{"formula": "Pb3Sb8S15", "sg": "C2/c, monoclinic", "xc": "r2SCAN+rVV10", "density-of-states mass of the electrons [mₑ]": 1.36, "density-of-states mass of the holes [mₑ]": 1.45, "electrons' least distance to the next band, among the states near their edge [eV]": 0.01, "electron mass in the lightest direction [mₑ]": 0.48, "electron mass in the heaviest direction [mₑ]": 1.16, "distance from the electrons' edge to the other spin's [eV]": 0.00}
{"formula": "SnMnN2", "sg": "Pna21, orthorhombic", "xc": "r2SCAN+rVV10", "net moment [μB per atom]": 0.00}